1. RhNiAs(100) surface (P4/nmm), 8.9 Å thick: DFT-PBEsol D(E) averaged from about 0.2 eV below to about 0.2 eV above E<sub>F</sub> 0.544 states/eV per atom
2. MgHgS2 (R3m), P substituting for S (next to 1 Hg and 3 Mg), 1 in 14: DFT-PBE unit-cell parameter a 4.140 Å, length of lattice vector c 20.21 Å, mean dopant-site bond length (CN = 4) 2.497 Å, change in cell volume per atom 0.280 %
3. Sr<sub>2</sub>MgH<sub>6</sub>, (10-10)-oriented film, thickness ≈ 9 Å, indices referred to the ordered cell, I substituted for the outermost H: HSE06@PBE E<sub>vac</sub> − E<sub>CBM</sub> 2.71 eV
4. In<sub>3</sub>P<sub>2</sub>Sb (P3m1), biaxial ε<sub>∥</sub> = +2% in (0001) ∥ {111}_cubic: PBE+D4 theoretical energy of the lowest unoccupied state relative to the highest occupied state 0.000 eV
5. GaAl5As6 (Pmm2), neutral As vacancy (site 1 of 4), 24-atom cell: DFT-PBEsol (remark: doubtful: the moment doesn't fit the electron count, so bands are partly filled on this k-mesh) total magnetization of the cell 0.735 μB, maximum site-projected spin moment 0.054 μB
6. BaCd<sub>2</sub>P<sub>2</sub> (P-3m1), neutral barium monovacancy (V<sub>Ba</sub>), 30-site supercell: DFT-PBE mean outward NN displacement Δr around the defect 0.071 Å, maximum host-atom displacement Δr<sub>max</sub> 0.097 Å
7. MoReS<sub>4</sub> (Cm), 2D form, 1 ML: DFT-PBEsol D(E) averaged from about 0.2 eV below to about 0.2 eV above E<sub>F</sub> 0.501 states/eV per atom
8. TaMoS<sub>2</sub>Se<sub>2</sub> (P-6m2), niobium dopant on a tantalum site (Nb<sub>Ta</sub>), 1 out of 4: DFT (LDA) (remark: doubtful: the cells may differ in a second way, such as a distortion that only some of them made, so their differences needn't come from the stated change) D(E) averaged from about 0.4 eV below to about 0.4 eV above E<sub>F</sub> 0.455 states/eV per atom
9. hcp hafnium metal(10-10) surface (P6<sub>3</sub>/mmc), 5.5 Å thick: PET-OMAD-S (machine-learned potential) surface energy σ 1.76 J m⁻²
10. Al<sub>2</sub>AsSb (R3m), neutral arsenic on the antimony site (As<sub>Sb</sub>), 28-site supercell, all Δμ = 0 relative to the elemental phases: DFT-PBE formation energy -0.71 eV
11. TiSnSe<sub>4</sub> (C2/m), 2D form, 3 layers thick: PBE+D3(BJ) mean NN distance 2.592 Å, vertical distance between the top and bottom atoms 15.18 Å, mean interlayer d-spacing 5.987 Å
12. trigermanium tetranitride (Ge<sub>3</sub>N<sub>4</sub>) (I-43d), carbon dopant on a nitrogen site (C<sub>N</sub>), 1 out of 16: MACE-MPA-0 (machine-learned potential) substitution energy E<sub>sub</sub> 2.12 eV
13. indium tribromide (InBr<sub>3</sub>) (C2/m), 2D form, 2 layers thick: DFT (LDA) valence band maximum below the vacuum level 7.02 eV
14. CdZnNb<sub>2</sub>O<sub>7</sub> (C2): PET-OMat-S (machine-learned potential) incompressibility 77 GPa
15. layered LiMoO<sub>2</sub>(11-20) surface (R-3m), 5.5 Å thick: DFT (LDA) (remark: doubtful: it includes the strain energy of another functional's geometry) surface energy σ 1.91 J m⁻²
16. PdNiGeSi(010) surface (Pmn2<sub>1</sub>), 10.9 Å thick: DFT-r2SCAN theoretical band gap E<sub>g</sub> 0.00 eV
17. InAlN2 (Cm), C substituting for N (next to 3 Al and 1 In), under +1% of biaxial strain in the (10-10) plane (on the ordered crystal's own axes), 1 in 16: DFT-PBEsol substitution energy E<sub>sub</sub> 3.92 eV
18. GeBiSbTe4, V_Te (q = 0) center (next to 3 Ge) in a sheet, 28-atom cell, chemical potentials of the pure elements: DFT-PBEsol formation energy 1.81 eV
19. BiInSe<sub>3</sub>, calcium dopant on an indium site (Ca<sub>In</sub>) in a sheet, biaxial ε<sub>∥</sub> = -0.8%, doping level 1 in 7: DFT-PBE (remark: doubtful) total magnetization of the cell 0.980 μB
20. GeSi<sub>3</sub> (P3m1), neutral germanium monovacancy (V<sub>Ge</sub>) (site 4 of 4), 48-site supercell: DFT-PBEsol (remark: doubtful: the moment doesn't fit the electron count, so bands are partly filled on this k-mesh) total magnetization of the cell 0.500 μB, maximum site-projected spin moment 0.079 μB
21. TiPdSi<sub>2</sub>(100) surface (Pmn2<sub>1</sub>), 7.8 Å thick: WC (remark: doubtful: it includes the strain energy of another functional's geometry) surface energy σ 1.32 J m⁻²
22. Sn<sub>2</sub>Ge<sub>2</sub>Se<sub>2</sub>STe (Pm): rev-vdW-DF2 atomic volume 26.4 A^3/atom
23. NaTl-type LiZn (Fd-3m), cadmium dopant on a zinc site (Cd<sub>Zn</sub>), 1 out of 16: DFT-PBEsol D(E) averaged from about 0.4 eV below to about 0.4 eV above E<sub>F</sub> 0.323 states/eV per atom
24. FePtNi2 (Imma): DFT-PBEsol magnetization M 1.15 μ_B/atom